First-principles data

## ordered Hf$_{0.75}$Zr$_{0.25}$S$_2$ (space group R$\bar{3}$m)
r²SCAN+rVV10 results
elastic constant (C11): 147 GPa
elastic constant (C12): 28.6 GPa
elastic constant (C13): 9.6 GPa
elastic constant (C33): 33.3 GPa
elastic constant (C44): 4.6 GPa
elastic constant (C14): 1.2 GPa

## La4PTe3 (space group I4/mmm)
r²SCAN+rVV10 results
elastic constant (C11): 160 GPa
elastic constant (C12): 15.9 GPa
elastic constant (C13): 17.0 GPa
elastic constant (C33): 148 GPa
elastic constant (C44): 17.2 GPa
elastic constant (C66): 17.5 GPa

## Sc$_6$NiIr$_5$ (space group Cmmm)
r²SCAN results
elastic constant (C44): 81.6 GPa
elastic constant (C55): 81.2 GPa
elastic constant (C66): 38.3 GPa

## Ba$_2$CuIn$_3$ (space group Cm)
r²SCAN results
elastic constant (C46): 5.8 GPa